InGaZnO4 (amorphous, quench rate = 3 K/ps), Zn atom (neighbours O at 1.93, 1.98, 2.09 and 2.17 Å; nearest metal In at 3.07 Å; 3.97 Å from the defect) at an O vacancy (charge +1; the missing O was bonded to 2 In, 1 Ga and 1 Zn; nearest metals Zn at 1.8 Å, In at 2.0 Å, Ga at 2.1 Å, In at 3.1 Å and Ga at 3.6 Å) by HSE06 on r2SCAN geometries (remark: not checked against measurements; a learned potential made the glass; it may ionize in a larger cell; the isotropic part lacks core polarization; this form is never the stable one in HSE06) -> zinc-67 isotropic hyperfine constant 24.6 MHz, ⁶⁷Zn hyperfine tensor eigenvalue closest to zero 24.0 MHz, ⁶⁷Zn hyperfine principal value (intermediate in magnitude) 24.1 MHz, principal ⁶⁷Zn HFCC (largest in magnitude) 25.6 MHz